Simulation summary

C4Cl3CoO4Ge (R3), at 1.5 GPa
functional: HSE06+D3(BJ)
average volume per atom: 17 Å³/atom

In4Al2P3As3 (P3m1, No. 156), on the lattice of In4Ga2P3As3
functional: GGA-PBEsol
bulk modulus B0: 66 GPa

manganese(III) sulfide (R-3c, No. 167), -1.5% biaxial strain in the (0001) plane, other dimensions held
functional: HSE
magnetization M: 0.0 μB/atom

BaMn2NP (Cmcm, No. 63)
functional: r²SCAN
remark: not the ground state; doubtful: it relaxed to a cell whose proportions differ from the given one's by over 8%
DOS within ~0.2 eV of EF: 0.561 states/eV per atom
spin polarisation near the Fermi level: -41.88 %
maximum site-projected spin moment: 4.220 μB

Pd20AgAu3 (I4/mmm, No. 139)
functional: HSEsol
calculated E_gap: 0.0 eV

TaPd (Pm-3m, No. 221)
functional: EAM (force field)
remark: doubtful: the cell is unstable against strain in DFT
Hill shear modulus: 43.31 GPa
isotropic Young's modulus in the Voigt–Reuss–Hill (VRH) scheme: 121.6 GPa
VRH Poisson's ratio: 0.404

Rb2KAg3Sb2 (R-3m, No. 166), +2% biaxial strain in the (10-10) plane, other dimensions held
functional: HLE16
calculated E_gap: 2.1 eV

MgCdTeSe (P4/mmm, No. 123)
functional: GGA-PBEsol
average volume per atom: 24 Å³/atom

Ge2Bi2Se5, sheet
functional: r²SCAN
remark: doubtful
reciprocal of the direction-averaged inverse hole effective mass: 1.026 m₀

MoCo2Cu (I4/mmm, No. 139)
functional: r²SCAN
remark: doubtful: it includes the strain energy of another functional's geometry
E_f: 0.2 eV per atom

Sc6Ga2N (Fm-3m)
functional: HSE
minimum optical phonon frequency ω_min at the Γ point (imaginary modes negative): 84.61 1/cm

Ba2CuSi2O7 (P-421m, No. 113), at 4 GPa
functional: HSE
magnetization M: 0.1 μB/atom